DFT results

MoOF<sub>2</sub> [Cc] / r2SCAN+U / volume: 13.2 Å³/atom